Computed values

When disilazane adsorbed on hydroxylated α-Al2O3(0001), with 15.3 bridging OH per nm² (intact molecule, surface coverage 0.73 nm^-2) is calculated with HSE06-D3//r2SCAN+rVV10 (remark: not checked against measurements), the E_ads (negative for stable adsorption) is -0.90 eV.
When dicobalt hexacarbonyl tert-butylacetylene adsorbed on 4H-SiC(0001), with one H on each top Si atom (intact molecule, surface coverage 0.64 nm^-2) is calculated with rev-vdW-DF2//r2SCAN+rVV10 (remark: not checked against measurements), the E_ads (negative for stable adsorption) is -0.58 eV.